Calculated properties

When cubic intermetallic MnCo$_{2}$Pb [No. 225] is calculated with hybrid DFT (HSE06), the calculated band gap is 0.00 eV. When trigonal VSTe [No. 156] (using the SnSTe cell parameters) is calculated with HSE12s, the calculated band gap is 0.00 eV.